crystal; system; method; remark; harmonic O–H stretch wavenumber [cm-1]; O-H bond length [Å]; QTAIM charge of H [e]
interstitial H in amorphous In-Sn-Zn-O with an In:Sn:Zn atomic ratio of 4:1:1; +1 charge, hydroxyl H on an O linked to In at 2.18, 2.21, 2.28 Å, next O at 1.38 Å from H; r²SCAN; "a learned potential made the glass; this method's wavenumbers just missed their lab check"; 2360; 1.035; 0.62